Computed values

We ran HSE06@PBE on a 2D sheet of In3GaSe4 and found that its computed smallest direct gap is 2.130 eV.

When ZnCl2 in R-3m (P = 1.5 GPa) is calculated with WC, the computed smallest direct gap is 4.193 eV.